crystal  space group  system  theory  remark  formation energy [eV/atom]  measured
Al2 Be1 O4  P21/m, #11  -  DFT (PBE)  -  -2.88  Al2 Be1 O4 (chrysoberyl, Pnma): formation enthalpy -2300.8 kJ/mol (298.15 K)
Ge3 Si1 Sn2  Cm, #8  -  DFT (PBEsol)  -  0.07  -
Co1 Ir1 Si4  R-3m, #166  -  MACE-MPA-0 (machine-learned potential)  -  -0.48  -
In5PAs4  Cm  -  WC  doubtful: it includes the strain energy of another functional's geometry  -0.20  -
Ga1 N3 Sc2  I4/mmm, #139  -  BLYP  doubtful: it includes the strain energy of another functional's geometry  -1.16  -
RuOCl2  Immm  -  PBE+D3(BJ)  -  -0.82  -
Bi1 Sb1 Sn1 Te4  R3m, #160  atomically thin sheet, 1 layer  rev-vdW-DF2  -  -0.16  -
C4 Nb1 Si3  R3m, #160  -  DFT (PBEsol)  -  -0.04  -